First-principles data

tetragonal SrRu2P2 in No. 139, Cu_Ru center, 1 out of 10
functional: PET-OMat-S (machine-learned potential)
substitution energy: 1.33 eV

rhombohedral Cd7Se6Te in No. 160, Cu_Cd center (site 5 of 7), 1 out of 21
functional: GGA-PBEsol
remark: doubtful: it includes the strain energy of another functional's geometry
substitution energy: 1.59 eV

trigonal TaWN in No. 157, C_N center (site 2 of 2), 1 out of 9
functional: HSE
substitution energy: 0.41 eV

monoclinic W2Mo2S7Te in No. 6, Fe_Mo center (next to 5 S and 1 Te), 1 out of 4
functional: rVV10
substitution energy: 2.39 eV

tetragonal Mg2AgInSe4 in No. 121, Ga_In center, 1 out of 5
functional: TM
remark: doubtful: it includes the strain energy of another functional's geometry
substitution energy: -0.15 eV

tetragonal HfTa2N in No. 129, Mo_Hf center, 1 out of 8
functional: r²SCAN
substitution energy: 2.44 eV

monoclinic MgCu2SiSSe3 in No. 8, Te_S center, 1 out of 4
functional: LAK
remark: doubtful: it includes the strain energy of another functional's geometry
substitution energy: 1.41 eV

rhombohedral CaNiO3 in No. 167, Na_Ca center, 1 out of 8
functional: GGA-PBEsol
substitution energy: 4.63 eV

MgNi2P2 in I4/mmm, Fe substituting for Ni, 1 in 10
functional: HSE
substitution energy: 1.37 eV

tetragonal ZrCuGe2 in No. 129, Ni_Cu center, 1 out of 8
functional: HSE
substitution energy: -0.14 eV

zincblende zinc(II) sulfide, W_Zn center, 1 out of 16
functional: HSE
remark: doubtful: it includes the strain energy of another functional's geometry
substitution energy: 4.78 eV

monoclinic ScInGaN3 in No. 9, Cd_Sc center, 1 out of 6
functional: SevenNet-0 (machine-learned potential)
substitution energy: 4.82 eV

triclinic Pb3Sn2HgTe6 in No. 2, Bi_Te center (next to 3 Pb and 3 Sn), 1 out of 18
functional: LDA
remark: doubtful: it includes the strain energy of another functional's geometry
substitution energy: 1.07 eV

HfTiS4, Ta substituting for Hf in a sheet, 1 in 6
functional: r²SCAN
remark: doubtful
substitution energy: 1.79 eV

Ag in Fm-3m, Al substituting for Ag, 1 in 27
functional: r²SCAN+D3(BJ)
substitution energy: -0.05 eV

MnAl6 in Cmcm, W substituting for Mn, 1 in 4
functional: PET-OMat-S (machine-learned potential)
substitution energy: 1.03 eV

rhombohedral Nb2Mo2O11 in No. 166, W_Mo center, 1 out of 4
functional: rVV10
substitution energy: -0.59 eV

Hf2Ti3CN4 in I4mm, P substituting for N (site 2 of 4), 1 in 20
functional: SevenNet-0 (machine-learned potential)
substitution energy: 3.92 eV

body-centered cubic vanadium metal, Mg_V center, 1 out of 32
functional: HSE
remark: doubtful: it includes the strain energy of another functional's geometry
substitution energy: 1.27 eV

tetragonal Ti5Te4 in No. 87, Br_Te center, 1 out of 12
functional: BEEF-vdW
remark: doubtful: it includes the strain energy of another functional's geometry
substitution energy: 0.43 eV

orthorhombic Ti5VN3 in No. 65, C_N center (site 4 of 4), 1 out of 12
functional: r²SCAN
substitution energy: 1.95 eV

tetragonal Ba2Al7Ge in No. 115, Pb_Al center (site 3 of 5), 1 out of 28
functional: r²SCAN+rVV10+SOC
substitution energy: 0.10 eV

tetragonal distrontium stannate (Sr2SnO4) in No. 138, Se_O center (site 1 of 3), 1 out of 16
functional: GGA-PBEsol
substitution energy: 4.71 eV

tetragonal TiMnGa4 in No. 123, Nb_Ti center, 1 out of 4
functional: SevenNet-l3i5 (machine-learned potential)
substitution energy: 0.60 eV

cubic Sr4BiTe3 in No. 221, S_Te center, 1 out of 12
functional: r²SCAN
substitution energy: -0.44 eV

alpha-iron disilicide, Zr_Fe center, 1 out of 8
functional: BEEF-vdW
remark: doubtful
substitution energy: 3.10 eV

cubic MgGa3 in No. 221, Pb_Ga center, 1 out of 24
functional: PET-OMAD-S (machine-learned potential)
substitution energy: 0.41 eV

RuCuAl3 in I4mm, Co substituting for Ru, 1 in 5
functional: MACE-MPA-0 (machine-learned potential)
substitution energy: 0.91 eV

hexagonal Mg2LaZn3 in No. 191, Cd_Mg center, 1 out of 12
functional: HSE
substitution energy: -0.17 eV

L12 NbRu3 in No. 221, Lu_Nb center, 1 out of 8
functional: r²SCAN+SOC
remark: doubtful
substitution energy: 0.86 eV

orthorhombic La5In3O in No. 69, Pb_In center (9-fold site), 1 out of 12
functional: LDA
remark: doubtful: it includes the strain energy of another functional's geometry
substitution energy: -0.50 eV

monoclinic Hg2Zn3Se3Te2 in No. 8, Mg_Zn center (site 1 of 3), 1 out of 9
functional: GAM
remark: doubtful: it includes the strain energy of another functional's geometry
substitution energy: -0.29 eV